We ran r2SCAN+D3(BJ) on AlGaN2 in R-3m (remark: doubtful) and found that its conduction-band effective mass is 0.34 m0. We ran r2SCAN+rVV10 on scandium chloride in #148 (remark: doubtful) and found that its conduction-band effective mass is 3.21 m0. When MgCdZn₂O₄ in #8 is calculated with PBEsol, the conduction-band effective mass is 0.16 m0. We ran LDA on Mg₄Ge₂SnSiN₈ in #1 and found that its conduction-band effective mass is 0.27 m0. When Na₄BrF₃ in #221 is calculated with PBE, the conduction-band effective mass is 0.48 m0. When GaAlSbAs in #24 is calculated with optB88-vdW, the conduction-band effective mass is 0.04 m0. We ran PBE+D3(BJ) on Li₃PSe₂S₂ in #42 (remark: doubtful) and found that its conduction-band effective mass is 1.17 m0. We ran PBE on Sn₂GeSi₂CN₈ in #6 and found that its conduction-band effective mass is 0.32 m0. When Al₂Cl₅F in #139 is calculated with r²SCAN, the conduction-band effective mass is 0.29 m0. We ran PBE+D3(BJ) on Bi₄Sb₄S₆TeSe₅ in #6 and found that its conduction-band effective mass is 0.18 m0. When Al2Ga2Te2SeS in P3m1 is calculated with LDA, the conduction-band effective mass is 0.15 m0. When Ga₄ScAl₃P₈ in #42 is calculated with SCAN, the conduction-band effective mass is 0.43 m0. When MgCdZn2S4 in R3m is calculated with vdW-DF-cx, the conduction-band effective mass is 0.18 m0. When Al₃GaPN₃ in #186 is calculated with PBE, the conduction-band effective mass is 0.19 m0. We ran mBJ on Al2ZrO5 in Cmcm and found that its conduction-band effective mass is 4.28 m0. When MgZnGa₄O₈ in #216 is calculated with PBEsol, the conduction-band effective mass is 0.26 m0. We ran RPBE on magnesium metasilicate in #12 and found that its conduction-band effective mass is 0.43 m0. When SnGeS₂Se₂ in #6 is calculated with SCAN, the conduction-band effective mass is 0.45 m0. We ran LDA on a sheet of GeH in P-3m1 (3 layers) and found that its conduction-band effective mass is 0.05 m0. We ran PBE on SnGeSi₂O₈ in #1 and found that its conduction-band effective mass is 0.68 m0. When W₄SSe₇ in #8 is calculated with rev-vdW-DF2, the conduction-band effective mass is 0.52 m0. We ran revPBE+D3(BJ) on CaH₄CdO₄ in #10 and found that its conduction-band effective mass is 0.42 m0. We ran SCAN on Ta₂NbVO₁₀ in #6 (remark: doubtful) and found that its conduction-band effective mass is 1.97 m0. When ZrNCl in R-3m is calculated with vdW-DF-cx, the conduction-band effective mass is 0.86 m0. We ran mBJ on Cd₄Se₂STe in #38 and found that its conduction-band effective mass is 0.18 m0. When AlIn₃GaP₅ in #6 is calculated with r2SCAN+D3(BJ)-ATM, the conduction-band effective mass is 0.12 m0. We ran r2SCAN+rVV10 on MgCdSSe in Pmm2 and found that its conduction-band effective mass is 0.20 m0. We ran LDA on BiSb3Se5S in Pm (remark: doubtful: the gap is so narrow that the bands may be inverted) and found that its conduction-band effective mass is 0.35 m0. We ran PBEsol on Na3AgTa2Sb2O12 in R3 and found that its conduction-band effective mass is 0.47 m0. We ran PBEsol on Y₂Sc₂AlInN₆ in #8 and found that its conduction-band effective mass is 0.33 m0. We ran PBE on Ca₄Ti₂SiGeO₁₂ in #139 (remark: doubtful) and found that its conduction-band effective mass is 0.56 m0. When Al₂PAs in #6 is calculated with RPBE, the conduction-band effective mass is 0.32 m0.